Simulation summary

| Formula | System | Method | Remark | log10 of the desorption rate constant in s⁻¹ at 200 °C | log10 of the desorption rate constant in s⁻¹ at 300 °C | log10 of the desorption rate constant in s⁻¹ at 400 °C |
|---|---|---|---|---|---|---|
| MoO₃ adsorbed on the Mo(111) surface | - | detailed balance with unit sticking on RPBE//rev-vdW-DF2 | the same calculation in rev-vdW-DF2 missed its lab check on binding energies | -50.8 | -38.8 | -30.4 |
| Co/Si-terminated CoSi₂(110) with adsorbed SiH₃Cl | - | detailed balance with unit sticking on r²SCAN+rVV10//rev-vdW-DF2 | the same calculation in rev-vdW-DF2 missed its lab check on binding energies; some starts fell apart, so it may be short-lived | 10.5 | 11.3 | 11.7 |
| SiH3F adsorbed on Si/Ti-terminated C54-TiSi2(131) (axes a < b < c) | - | detailed balance with unit sticking on rev-vdW-DF2 | this method missed its lab check on binding energies | 3.1 | 5.4 | 7.0 |
| HCOOH adsorbed on the Ir(211) surface | - | detailed balance with unit sticking on optB88-vdW//rev-vdW-DF2 | the same calculation in rev-vdW-DF2 missed its lab check on binding energies | 5.0 | 7.0 | 8.3 |
| MoF₄/t-MoSi₂(112) (Si-terminated) | - | detailed balance with unit sticking on RPBE//rev-vdW-DF2 | the same calculation in rev-vdW-DF2 missed its lab check on binding energies; some starts fell apart, so it may be short-lived | -0.9 | 2.4 | 4.8 |
| CH₃C(CH₃)C(CH₃)CH₃ adsorbate on Ru/Si-terminated RuSi(110) in the CsCl structure | - | detailed balance with unit sticking on rev-vdW-DF2 | this method missed its lab check on binding energies | 11.4 | 12.7 | 13.5 |
| cyclo[CH₂CH₂CH₂CH₂CHCH] surface species on ruthenium (10-11) | - | detailed balance with unit sticking on r²SCAN+rVV10//rev-vdW-DF2 | the same calculation in rev-vdW-DF2 missed its lab check on binding energies | -4.3 | -0.5 | 2.1 |
| Al(C2H5)2(acac) adsorbed on Al/Sc-terminated Al3Sc(111) | acac: acetylacetonate | detailed balance with unit sticking on r²SCAN+rVV10//rev-vdW-DF2 | the same calculation in rev-vdW-DF2 missed its lab check on binding energies | 3.5 | 6.4 | 8.4 |